{"formula": "Cd2SeSO8", "sg": "C2/m", "case": "m/n superlattice, m = 2, n = 2", "xc": "GGA-PBE", "mean distance from S to its 4 nearest neighbours [Å]": 1.496, "mean distance from Se to its 4 nearest neighbours [Å]": 1.677}